Computed values

the Si-terminated IrSi(011) slab with As substituted at one Si site 1.5 Å below the surface (b < a < c setting) was studied in r²SCAN+rVV10 on rescaled rev-vdW-DF2 geometries (remark: the same calculation in rev-vdW-DF2 missed its lab check on pure metals; reference state: a whole plane shifted sideways, so it may depend on the slab's size), where its segregation energy relative to the equivalent site 4.5 Å below the surface (negative if this site is favored) equals -0.02 eV. Sc on Si's site at the quadruple Shockley stacking fault (4,4) on (0001) in SiC (P63mc) (4H polytype, Zhdanov numbers counted towards the Si face, charge -1) was studied in PBEsol on rescaled r²SCAN geometries (VASP) (remark: not checked against measurements; uncertain by about 0.01 eV from the potential step across the fault), where its energy change on moving the guest from a bulk cubic site on its lower-energy side of the polar fault to the site nearest the fault plane (negative if bound) equals 0.357 eV and its energy change on moving the guest from a bulk cubic site on its lower-energy side of the polar fault to the lowest-energy site near the fault (negative if bound) equals 0.149 eV. Within HSE06 on r²SCAN geometries, interstitial He at the coherent twin boundary on (111) in InAs (F-43m) (a rotation twin, charge 0) (remark: not checked against measurements) is found to have a defect–fault interaction energy at the energetically preferred fault site, negative if attractive of -0.166 eV. Be substituting for Ru at the (10$\bar{1}$2) coherent twin boundary in Ru (#194) was studied in PBEsol on r²SCAN geometries (remark: not checked against measurements; the reference site may not be converged), where its ΔE$_{seg}$ (smaller-volume site in the fault plane, negative = segregation favored) equals -1.052 eV. Within PBEsol on r²SCAN geometries, W_Al at the (110) APB in AlRu (#221) (R = 1/2[1$\bar{1}$1], after in-plane sliding away from the ideal structure) (remark: not checked against measurements) is found to have a segregation energy at the site closest to the fault plane (negative = bound) of 0.282 eV and an E$_{seg}$ at the most stable site near the fault, negative for binding of 0.021 eV. Substitutional La on the Cu site at the maximum of the generalized stacking fault energy (GSFE) curve for 1/6[11$\bar{2}$] slip on the (111) plane in Cu (#225) was studied in r2SCAN (remark: not checked against measurements), where its segregation energy at the site closest to the fault plane (negative = bound) equals -0.305 eV and its change in fault energy per 1% of sites, estimated for a dilute random solid solution equals -18.0 mJ/m². Within PBEsol on r²SCAN geometries, Fe substituting for Zn at the I2 intrinsic stacking fault on (0001) in ZnO (#186) (net charge +1 e) (remark: not checked against measurements) is found to have a dopant segregation energy at the site closest to the fault plane, taken from the side of the polar fault with the lower dopant energy, negative values meaning segregation is favored of 0.102 eV and a dopant segregation energy at the most favorable site near the fault, taken from the side of the polar fault with the lower dopant energy, negative values meaning segregation is favored of 0.009 eV. Phosphorus replacing germanium at the intrinsic stacking fault on the (111) plane in Ge (#227) (net charge +1 e) was studied in HSE06 on r²SCAN geometries (VASP) (remark: not checked against measurements), where its segregation energy at the site closest to the fault plane (negative = bound) equals -0.021 eV. Within r²SCAN (VASP), carbon replacing indium at the intrinsic stacking fault on the (111) plane in InP (#216) (net charge +1 e) (remark: not checked against measurements; uncertain by about 0.005 eV from the potential step across the fault) is found to have a dopant segregation energy at the site closest to the fault plane, taken from the side of the polar fault with the lower dopant energy, negative values meaning segregation is favored of 0.032 eV and a dopant segregation energy at the most favorable site near the fault, taken from the side of the polar fault with the lower dopant energy, negative values meaning segregation is favored of -0.027 eV. Within r2SCAN, Be_Al at the (110) APB in AlAs (#216) (after shear displacement parallel to the boundary plane, starting from the ideal structure, defect charge q = -1) (remark: not checked against measurements) is found to have a segregation energy at the site closest to the fault plane (negative = bound) of 0.162 eV and an E$_{seg}$ at the most stable site near the fault, negative for binding of -0.011 eV. Within RPBE on r²SCAN geometries, Cd substituting for Zr at the I2 intrinsic stacking fault on (0001) in Zr (#194) (remark: not checked against measurements) is found to have a segregation energy at the site closest to the fault plane (negative = bound) of -0.130 eV and an E$_{seg}$ at the most stable site near the fault, negative for binding of -0.142 eV. Within PBEsol on r²SCAN geometries, Cd on Mo's site at the coherent twin boundary on (112) in Mo (Im-3m) (remark: not checked against measurements) is found to have a segregation energy at the site closest to the fault plane (negative = bound) of -0.192 eV and an E$_{seg}$ at the most stable site near the fault, negative for binding of -0.243 eV. Within PBEsol on rescaled r²SCAN geometries (VASP), P_Sb at the (110) APB in GaSb (#216) (net charge 0 e) (remark: not checked against measurements) is found to have a segregation energy at the site closest to the fault plane (negative = bound) of 0.131 eV and an E$_{seg}$ at the most stable site near the fault, negative for binding of -0.010 eV. B on Ga's site at the I2 stacking fault on (0001) in GaN (P63mc) (charge 0) was studied in r2SCAN (remark: not checked against measurements), where its segregation energy at the site closest to the fault plane (negative = bound) equals -0.008 eV, its E$_{seg}$ at the most stable site near the fault, negative for binding equals -0.018 eV and its change in fault energy per 1% of sites, estimated for a dilute random solid solution equals -1.3 mJ/m². Within r²SCAN (VASP), Pd on Al's site at the coherent twin boundary on (111) in Al (Fm-3m) (remark: not checked against measurements) is found to have a segregation energy at the site closest to the fault plane (negative = bound) of 0.008 eV and an E$_{seg}$ at the most stable site near the fault, negative for binding of -0.019 eV. Within PBEsol on r²SCAN geometries, Bi substituting for W at the (112) coherent twin boundary in W (#229) (remark: not checked against measurements) is found to have a segregation energy at the site closest to the fault plane (negative = bound) of -0.431 eV and an E$_{seg}$ at the most stable site near the fault, negative for binding of -0.591 eV.